Computed values

Co3Ir2 (space group No. 71) was studied in PET-OMat-S (machine-learned potential), where its Hill-averaged shear modulus GH equals 120.8 GPa, its VRH Young's modulus equals 301.8 GPa, its isotropic Poisson ratio (VRH) equals 0.248, its longitudinal wave speed cL in a polycrystal equals 4.922 km/s, its transverse elastic wave velocity in the polycrystal equals 2.848 km/s and its elastic Debye temperature θD equals 405.4 K.
AlNaK2P2 (space group No. 72) was studied in PET-OMat-S (machine-learned potential), where its Hill-averaged shear modulus GH equals 16.76 GPa, its VRH Young's modulus equals 40.97 GPa, its isotropic Poisson ratio (VRH) equals 0.222, its longitudinal wave speed cL in a polycrystal equals 4.794 km/s, its transverse elastic wave velocity in the polycrystal equals 2.865 km/s and its elastic Debye temperature θD equals 319.6 K.
AlGaIn3Sb5 (space group No. 160) was studied in PET-OMat-S (machine-learned potential), where its Hill-averaged shear modulus GH equals 19.40 GPa, its VRH Young's modulus equals 49.91 GPa, its second-order elastic constant C11 equals 68.03 GPa, its second-order elastic constant C12 equals 26.96 GPa, its second-order elastic constant C13 equals 20.57 GPa and its second-order elastic constant C33 equals 78.40 GPa.
AgTaS3 (space group Pnma) was studied in PET-OMat-S+D3(BJ) (machine-learned potential), where its Hill-averaged shear modulus GH equals 15.74 GPa, its VRH Young's modulus equals 40.84 GPa and its isotropic Poisson ratio (VRH) equals 0.297.
NiCoVSi3 (space group No. 160) was studied in MACE-MPA-0 (machine-learned potential), where its Hill-averaged shear modulus GH equals 62.57 GPa, its VRH Young's modulus equals 165.7 GPa, its second-order elastic constant C11 equals 245.2 GPa, its second-order elastic constant C12 equals 106.5 GPa, its second-order elastic constant C13 equals 119.4 GPa and its second-order elastic constant C33 equals 233.9 GPa.
Within PET-MAD-S 1.6 (machine-learned potential), AlGaInP3 (space group No. 8) is found to have a Hill-averaged shear modulus GH of 41.13 GPa and a VRH Young's modulus of 104.0 GPa.
titanium orthosilicate (space group No. 3) was studied in rigid-ion Morse (force field), where its Hill-averaged shear modulus GH equals 23.56 GPa and its VRH Young's modulus equals 49.58 GPa.
Cd6SeSTe4 (space group No. 143) was studied in PET-OMat-S+D3(BJ) (machine-learned potential), where its Hill-averaged shear modulus GH equals 12.51 GPa, its VRH Young's modulus equals 34.28 GPa, its highest zone-center phonon frequency of the computed cell equals 259.4 cm⁻¹, its Cd3SeTe2–Cd3STe2 mixing energy (P31m endmembers as reference) equals -0.654 meV/atom, its isotropic Poisson ratio (VRH) equals 0.370 and its longitudinal wave speed cL in a polycrystal equals 3.285 km/s.
VNb4TaN6 (space group No. 174) was studied in MACE-MPA-0 (machine-learned potential), where its Hill-averaged shear modulus GH equals 82.99 GPa, its VRH Young's modulus equals 225.5 GPa, its second-order elastic constant C11 equals 381.6 GPa, its second-order elastic constant C12 equals 237.7 GPa, its second-order elastic constant C13 equals 173.4 GPa and its second-order elastic constant C33 equals 462.4 GPa.
Within SevenNet-l3i5 (machine-learned potential), GaY3O6 (space group No. 146) is found to have a Hill-averaged shear modulus GH of 56.43 GPa, a VRH Young's modulus of 149.1 GPa, a highest zone-center phonon frequency of the computed cell of 587.7 cm⁻¹, an Y2O3–Ga2O3 mixing energy (R-3c endmembers as reference) of 54.54 meV/atom, an isotropic Poisson ratio (VRH) of 0.321 and a longitudinal wave speed cL in a polycrystal of 6.350 km/s.
Within PBEsol, Y2ScLuO6 (space group No. 8) is found to have a Hill-averaged shear modulus GH of 34.67 GPa, a VRH Young's modulus of 95.50 GPa, a highest zone-center phonon frequency of the computed cell of 644.9 cm⁻¹, an isotropic Poisson ratio (VRH) of 0.377, a longitudinal wave speed cL in a polycrystal of 5.449 km/s and a transverse elastic wave velocity in the polycrystal of 2.421 km/s.
Ga9In2AlSe3S9 (space group No. 157) was studied in MACE-MPA-0+D3(BJ) (machine-learned potential), where its Hill-averaged shear modulus GH equals 22.15 GPa, its VRH Young's modulus equals 54.88 GPa, its highest zone-center phonon frequency of the computed cell equals 410.6 cm⁻¹, its InGa3SeS3–AlGa3SeS3 mixing energy (P3m1 endmembers as reference) equals -2.549 meV/atom and its isotropic Poisson ratio (VRH) equals 0.239.